r²SCAN gives C substituting for O (site 3 of 3) in Ru2O5 (C2/c) (1 in 20) a N(E) within ~0.4 eV of EF of 0.572 states/eV per atom.